Calculated properties

orthorhombic Ta2VNbO10 (tantalum vanadium niobium oxide) (Amm2, #38) was studied in WC (remark: doubtful: the cell and its end members may not have kept one structure), where its energy of mixing from Ta3NbO10 and V3NbO10 in the Amm2 structure equals 15.48 meV/atom.